{"formula": "BrClHRb", "sg": "No. 8", "xc": "r²SCAN with spin–orbit coupling", "energy separation of the spin-split valence bands [meV]": 51, "linear-in-k valence-band spin-splitting parameter [eV Å]": 0.34, "spin splitting of the conduction band [meV]": 0.00}
{"formula": "BiBrCaO2", "sg": "No. 11", "xc": "r²SCAN with spin–orbit coupling", "energy separation of the spin-split valence bands [meV]": 0.00, "linear-in-k valence-band spin-splitting parameter [eV Å]": 0.00, "spin splitting of the conduction band [meV]": 0.00, "spin-splitting parameter α of the conduction band [eV Å]": 0.00}
{"formula": "Br3TlZn", "sg": "No. 1", "xc": "r²SCAN with spin–orbit coupling", "energy separation of the spin-split valence bands [meV]": 51, "linear-in-k valence-band spin-splitting parameter [eV Å]": 0.19, "spin splitting of the conduction band [meV]": 230}
{"formula": "C13H15NO6", "sg": "No. 2", "xc": "r²SCAN with spin–orbit coupling", "energy separation of the spin-split valence bands [meV]": 0.00, "linear-in-k valence-band spin-splitting parameter [eV Å]": 0.00, "spin splitting of the conduction band [meV]": 0.00, "spin-splitting parameter α of the conduction band [eV Å]": 0.00}
{"formula": "F6K4Mg", "sg": "No. 167", "xc": "r²SCAN with spin–orbit coupling", "energy separation of the spin-split valence bands [meV]": 0.00, "linear-in-k valence-band spin-splitting parameter [eV Å]": 0.00, "spin splitting of the conduction band [meV]": 0.00, "spin-splitting parameter α of the conduction band [eV Å]": 0.00}
{"formula": "β-BBO (barium borate)", "xc": "r²SCAN with spin–orbit coupling", "energy separation of the spin-split valence bands [meV]": 0.00, "spin splitting of the conduction band [meV]": 0.00}
{"formula": "InVO4 (indium orthovanadate)", "sg": "No. 30", "xc": "r²SCAN with spin–orbit coupling", "energy separation of the spin-split valence bands [meV]": 9, "spin splitting of the conduction band [meV]": 0.00}
{"formula": "LaTiO2N (LTON)", "sg": "No. 24", "xc": "r²SCAN with spin–orbit coupling", "energy separation of the spin-split valence bands [meV]": 14, "spin splitting of the conduction band [meV]": 6, "spin-splitting parameter α of the conduction band [eV Å]": 0.14}
{"formula": "O11Sb2Sr6", "sg": "No. 1", "xc": "r²SCAN with spin–orbit coupling", "energy separation of the spin-split valence bands [meV]": 0.00, "spin splitting of the conduction band [meV]": 0.00}
{"formula": "Na3InF6 (sodium hexafluoroindate)", "sg": "No. 148", "xc": "r²SCAN with spin–orbit coupling", "energy separation of the spin-split valence bands [meV]": 0.00, "linear-in-k valence-band spin-splitting parameter [eV Å]": 0.00, "spin splitting of the conduction band [meV]": 0.00, "spin-splitting parameter α of the conduction band [eV Å]": 0.00}
{"formula": "N3SO2F (fluorosulfonyl azide)", "sg": "No. 9", "xc": "r²SCAN with spin–orbit coupling", "energy separation of the spin-split valence bands [meV]": 0.00, "spin splitting of the conduction band [meV]": 0.00}
{"formula": "AgBiS2 (silver bismuth disulfide)", "sg": "No. 15", "xc": "r²SCAN with spin–orbit coupling", "energy separation of the spin-split valence bands [meV]": 0.00, "linear-in-k valence-band spin-splitting parameter [eV Å]": 0.00, "spin splitting of the conduction band [meV]": 0.00, "spin-splitting parameter α of the conduction band [eV Å]": 0.00}
{"formula": "F6SnSr", "sg": "No. 149", "xc": "r²SCAN with spin–orbit coupling", "energy separation of the spin-split valence bands [meV]": 26, "spin splitting of the conduction band [meV]": 0.00}
{"formula": "Cu3TaS4 (copper tantalum sulfide)", "sg": "No. 31", "xc": "r²SCAN with spin–orbit coupling", "energy separation of the spin-split valence bands [meV]": 0.00, "linear-in-k valence-band spin-splitting parameter [eV Å]": 0.11, "spin splitting of the conduction band [meV]": 25}
{"formula": "C4H18B10N2", "sg": "No. 15", "xc": "r²SCAN with spin–orbit coupling", "energy separation of the spin-split valence bands [meV]": 0.00, "linear-in-k valence-band spin-splitting parameter [eV Å]": 0.00, "spin splitting of the conduction band [meV]": 0.00, "spin-splitting parameter α of the conduction band [eV Å]": 0.00}
{"formula": "K2AgAuH6", "sg": "I4/mmm", "xc": "r²SCAN with spin–orbit coupling", "energy separation of the spin-split valence bands [meV]": 0.00, "linear-in-k valence-band spin-splitting parameter [eV Å]": 0.00, "spin splitting of the conduction band [meV]": 0.00, "spin-splitting parameter α of the conduction band [eV Å]": 0.00}